First-principles data

Formula, Case, Method, Remark, Result
reaction Rh(EtCp)(cod)* + O* → Rh(cod)* + cyclo[C(CH2CH3)(O)CHCHCHCH]* on Rh(111) precovered with 7.6 O per nm², "1.57 nm² cell, cod: 1,5-cyclooctadiene", r2SCAN+rVV10//rev-vdW-DF2, "the same calculation in rev-vdW-DF2 missed its lab check on clean surfaces' barriers; includes a transfer of charge that depends on the cell, and is probably overstated; the layer has a lower arrangement that the search missed; the barrier may be too high, as the path starts above the reactants' lowest state; the layer rearranges into a higher form than its reference, and a lower one may exist; the search may have missed a lower arrangement of the layer; the barrier may be too low, as DFT didn't follow the whole path; a lower path may have been missed; DFT didn't follow the whole path; the slab's lower magnetic state isn't used", activation barrier with respect to the separately adsorbed reactants 2.39 eV
reaction Ru(dmpd)2* + O* → Ru(dmpd)* + CH3C(CH2)CHC(CH3)CH2O* on Ru(10-11), "dmpd: 2,4-dimethylpentadienyl", optB88-vdW//rev-vdW-DF2, "the same calculation in rev-vdW-DF2 missed its lab check; the path may rise further; a lower path, on which other bonds change too, may exist; only an estimate, as no saddle converged", activation barrier with respect to the separately adsorbed reactants 0.69 eV
N2H4* + Br* → NH2NH* + HBr* on Mo(321) (6.3 Br/nm² precoverage), A = 1.11 nm², r2SCAN+rVV10//rev-vdW-DF2, "the same calculation in rev-vdW-DF2 missed its lab check on clean surfaces' barriers; the layer rearranges into a higher form than its reference, and a lower one may exist", "activation barrier with respect to the separately adsorbed reactants 1.91 eV; reverse barrier height, Eb,rev, from products at infinite separation on the surface 0.56 eV"
conversion of adsorbed Al(CH3)2Cl and adsorbed NiCl2 into adsorbed Al(CH3)2Cl2 and adsorbed NiCl on Al/Ni-terminated NiAl(110), -, RPBE//rev-vdW-DF2, further bonds break past the saddle, activation barrier with respect to the separately adsorbed reactants 0.38 eV
reaction Ir(EtCp)(cod)* + H* → Ir(cod)* + EtCpH* on Ir(100), "EtCpH: 1-ethylcyclopentadiene, cod: 1,5-cyclooctadiene", r2SCAN+rVV10//rev-vdW-DF2, "the same calculation in rev-vdW-DF2 missed its lab check; the path may rise further; only an estimate, as no saddle converged", activation barrier with respect to the separately adsorbed reactants 0.39 eV
reaction Zr(CH3)2* + H* → Zr(CH3)* + CH4* on Si-terminated ZrSi2(021) (axes c < a < b), -, RPBE//rev-vdW-DF2, "the saddle is only one stage's, and another may be higher; DFT didn't follow the whole path", activation barrier with respect to the separately adsorbed reactants 0.97 eV
reaction MoH* + H* → Mo* + H2* on Mo/Si-terminated tetragonal MoSi2(110), -, rev-vdW-DF2, this method missed its lab check, activation barrier with respect to the separately adsorbed reactants 0.38 eV
Co(tmeda)Cl2* + B* → Co(tmeda)Cl* + BCl* over Co(0001), tmeda: tetramethylethylenediamine, r2SCAN+rVV10//rev-vdW-DF2, "the same calculation in rev-vdW-DF2 missed its lab check; a bond is so stretched that an adsorbate may be little more than its pieces; its magnetic state may differ from rev-vdW-DF2's; the path may not begin at the reactant's pose; only an estimate, as no saddle converged; further bonds break past the saddle", activation barrier with respect to the separately adsorbed reactants 1.23 eV
Co(tmeda)Cl2* + SiI3* → Co(tmeda)Cl* + SiClI3* on Si-terminated CoSi2(111), tmeda: tetramethylethylenediamine, r2SCAN+rVV10//rev-vdW-DF2, "the same calculation in rev-vdW-DF2 missed its lab check; close to its periodic image, so may depend on the cell's size; the path may rise further; the barrier may be far too high, as the path may not begin at the reactant's lowest pose; only an estimate, as no saddle converged", activation barrier with respect to the separately adsorbed reactants 1.99 eV
surface step Pt(CH2CHCH2)* + O* → Pt(CH2CCH2)* + OH* on the (111) face of platinum, -, r2SCAN+rVV10//rev-vdW-DF2, the same calculation in rev-vdW-DF2 missed its lab check, activation barrier with respect to the separately adsorbed reactants 1.49 eV
Al(CH3)2Cl* + Ti(CH3)Cl3* → Al(CH3)2Cl2* + Ti(CH3)Cl2* on Al3Ti(110) (Al termination), -, optB88-vdW//rev-vdW-DF2, the same calculation in rev-vdW-DF2 missed its lab check; an adsorbate has partly split; further bonds break past the saddle, activation barrier with respect to the separately adsorbed reactants 0.70 eV
surface reaction Al(C2H5)3I* + ZrI3* → Al(C2H5)2I* + Zr(C2H5)I3* on Al-terminated D0_23-ZrAl3(110), -, optB88-vdW//rev-vdW-DF2, the same calculation in rev-vdW-DF2 missed its lab check; a reactant or product has no intact minimum, activation barrier with respect to the separately adsorbed reactants 0.52 eV
the reaction AlH2* + NiCl2* → AlH2Cl* + NiCl* on Al-terminated Ni2Al3(10-11), -, RPBE//rev-vdW-DF2, -, activation barrier with respect to the separately adsorbed reactants 0.82 eV
reaction SiH4* + F* → SiH3* + HF* on Si-terminated IrSi(011) (axes b < a < c) precovered with 5.1 F per nm², A = 1.57 nm², rev-vdW-DF2, "this method missed its lab check on clean surfaces' barriers; an adsorbed state may be short-lived; it may split as it lands; the surface itself rearranges; the layer rearranges into a higher form than its reference, and a lower one may exist; the barrier may be too high, as the path starts above the reactants' lowest state; DFT didn't follow the whole path", activation barrier with respect to the separately adsorbed reactants 0.97 eV
the reaction TiF4* + H* → TiF3* + HF* on Al-terminated γ-TiAl(110) precovered with 8.8 H per nm², 1.37 nm² cell, rev-vdW-DF2, "this method missed its lab check on clean surfaces' barriers; a lower path, on which other bonds change too, may exist; only an estimate, as no saddle converged", "activation barrier with respect to the separately adsorbed reactants 2.34 eV; transition-state destabilisation relative to the clean surface, both energies referenced to the gas (positive = less stable) 0.05 eV"
reaction Hf(CH3)* + H* → Hf* + CH4* on Hf/N-terminated HfN(100), -, RPBE//rev-vdW-DF2, "the saddle is only one stage's, and another may be higher; a lower minimum lies just before the saddle; DFT didn't follow the whole path", activation barrier with respect to the separately adsorbed reactants 1.04 eV
"H transfer from CH3CH2OH* to dmap*, giving Hdmap* and CH3CH2O*, on Ni(111)", "Hdmap: 1-dimethylamino-2-propanol, dmap: 1-dimethylamino-2-propoxide", RPBE//rev-vdW-DF2, the saddle has no imaginary mode on a rigid slab, activation barrier with respect to the separately adsorbed reactants 0.51 eV
"Al(N(CH3)2)2* + CuCl* → Al(N(CH3)2)2Cl* + Cu* on Al/Cu-terminated η2-CuAl(001), axes b < c < a", -, rev-vdW-DF2, this method missed its lab check, activation barrier with respect to the separately adsorbed reactants 1.06 eV
reaction Ru(Me-amd)2* + H* → Ru(Me-amd)* + HMe-amd* on Al/Ru-terminated RuAl(110), "HMe-amd: N,N'-dimethylacetamidine, Me-amd: N,N'-dimethylacetamidinate", rev-vdW-DF2, "this method missed its lab check; the saddle is only one stage's, and another may be higher; the barrier may be far too high, as the path may not begin at the reactant's lowest pose; DFT didn't follow the whole path", activation barrier with respect to the separately adsorbed reactants 2.37 eV
reaction SiCl* + H* → HCl* + Si* on Si-terminated tetragonal WSi2(112) precovered with 14.5 O per nm², A = 1.24 nm², r2SCAN+rVV10//rev-vdW-DF2, "the same calculation in rev-vdW-DF2 missed its lab check on clean surfaces' barriers; the surface itself rearranges; the layer rearranges into a higher form than its reference, and a lower one may exist; the layer rearranges into a lower form than its reference; the layer has a lower arrangement that the search missed; the barrier may be too high, as the path starts above the reactants' lowest state; may include a further rebuilding of the surface", activation barrier with respect to the separately adsorbed reactants 3.06 eV